Computed values

Within PBEsol on r²SCAN+rVV10 geometries, a free-standing (11-20) film of 10 cation layers cut from wurtzite (P63mc) ZnO (with 1 × (O added as a peroxide) on each face per 29 Å² cell) (remark: not checked against measurements) is found to have a surface energy (mean of both faces, relative to the crystal and free O2 at 0 K) of 1.52 J/m², an energy with respect to bulk wurtzite (P63mc) and gas-phase O2 at 0 K of 276.4 meV per cation, a ΔE_rxn for bare film + O2 → surface peroxide, per O added (negative if exothermic) of 0.863 eV and an absolute electrostatic potential energy difference between the vacuum regions on either side of the slab of 0.00 eV.

Within harmonic transition-state theory on rev-vdW-DF2, the reaction RuO(tmm)* → RuO* + tmm* on Ru(0001) (tmm: trimethylenemethane) (remark: this method missed its lab check on barriers) is found to have a log10 of the rate constant of the forward reaction in s⁻¹ at 200 °C of 5.1, a log10 of the rate constant of the forward reaction in s⁻¹ at 300 °C of 6.6, a log10 of the rate constant of the forward reaction in s⁻¹ at 400 °C of 7.6 and a log10 kb (s⁻¹ per site, unit coverages) at 300 °C of 6.8.

Titanium-vacancy-assisted migration of titanium-site magnesium in hcp Ti (path: the lowest for long-range travel within one plane) was studied in RPBE (remark: a rival form or path lies close; the same calculation in PBEsol missed its lab check), where its lowest principal value of the migration dipole tensor, P_saddle − ⟨P_ground⟩ with the ground state averaged over its orientations (positive when it dilates the lattice) equals -6.2 eV, its middle principal value of the elastic dipole difference between the transition state and the orientational average of the ground state, positive for expansion equals -0.5 eV and its highest principal value of the activation elastic dipole tensor (saddle point minus orientation-averaged ground state, positive for expansion) equals 3.9 eV.

Within ωB97X-D3(BJ), gaseous GaMeF2⁺ (doublet, cation of: difluoro(methyl)gallium) is found to have a Hirshfeld charge of the gallium atom of 0.98 e, a Hirshfeld fragment charge of the CH3 ligand of 0.40 e, a Hirshfeld charge q(F) per atom of -0.19 e, a net Hirshfeld spin population at the Ga site of 0.18, a Hirshfeld spin on the Me ligand of 0.67 and a Hirshfeld spin population per F atom of 0.07.

surface-bound CH3CH2C on (10-11)-oriented hexagonal MoSi2 with silicon termination was studied in r²SCAN+rVV10//rev-vdW-DF2 (remark: the same calculation in rev-vdW-DF2 missed its lab check), where its formation energy ΔEf with respect to gaseous CH4 and H2 equals 2.36 eV.

An In atom (bonded to 5 O at 2.05 to 2.30 Å) in amorphous phase of InGaZnO4 (3 K/ps quench) (defect-free, quenched sample 8) was studied in DFT-r2SCAN (remark: such values missed their lab check, which had only other elements; a learned potential made the glass; the sign means little, as η is near 1), where its C_Q(¹¹⁵In) equals 302 MHz and its ηQ equals 0.99.

Within RPBE-D3//r²SCAN+rVV10, hexafluorobutadiene adsorbed on a free monolayer of WSe2 (coverage 0.66 per nm², intact) (remark: not checked against measurements) is found to have an adsorption energy, negative when adsorption is favourable of -0.35 eV.

The reaction Y* + F* + SiI4(g) → YI* + SiFI3(g) at a top Y atom (originally bonded to 8 F) on (010)-oriented YF3 surface (1.66 nm² cell) was studied in HSE06-D3(BJ)//r²SCAN+rVV10 (remark: not checked against measurements), where its energy change on ligand uptake equals -0.44 eV.

The reaction O-H* + Ru(PhEt)(Et-chd) → O-Ru(PhEt)(Et-chd·H)* (Ru(PhEt)(Et-chd) = (1-ethyl-1,4-cyclohexadiene)(ethylbenzene)ruthenium) at a full inhibitor layer of (dimethylamino)trimethylsilane (bound by SiMe3(NMe2) + H* → SiC3H9* + C2H7N; 0.7 per nm²) on amorphous SiO2 with a methylated surface, used as a model of SiOCH, having 2.8 Si-CH3 and 1.4 OH per square nanometer (1.45 nm² cell, gas at 10 Pa) was studied in transition-state theory on ωB97M-V//r²SCAN+rVV10 (remark: not checked against measurements; a spectator ligand has slipped on or left its metal; crowded by its periodic images; one patch of a glass that a learned potential made; the product can fall back, so it assumes a further step that takes 1 s; the slab may have a lower form; with estimated vibrations), where its log10 of the site-normalized net reaction rate in s⁻¹ at 150 °C, with competing channels neglected equals -21.3, its log10 of the site-normalized net reaction rate in s⁻¹ at 250 °C, with competing channels neglected equals -17.7 and its log10 of the site-normalized net reaction rate in s⁻¹ at 350 °C, with competing channels neglected equals -15.5.

chain-C6 adsorbed on Al-terminated Al3Ti(110) (chain-C6: a chain of bare carbon atoms) was studied in rev-vdW-DF2, where its net QTAIM charge on the adsorbate equals -5.11 e, its adsorption-induced work function change at a coverage of one adsorbate per 1.4 nm² equals -0.09 eV and its maximum harmonic vibrational wavenumber of the adsorbate equals 1757 cm⁻¹.

Within DFT-HSE06, vacant O site near the boundary between SiO2 and GaN(1-100) (0.7 Å into the amorphous SiO2 from interface 2, at a site bonded to 1 Ga + 1 Si) (remark: one site in one model; this method missed its lab check) is found to have an isotropic Ga-69 hyperfine coupling constant of the atom with the largest spin density, charge state +1 of 4583.5 MHz.

Within ωB97M-V//ωB97X-D3(BJ), the gas-phase dissociative electron attachment e⁻ + CF2ICF2I → CF2ICFI⁻ (as loosely held pieces) + F (parent molecule: tetrafluoro-1,2-diiodoethane) (remark: not checked against measurements) is found to have a thermochemical threshold Eth(0 K) of 1.56 eV.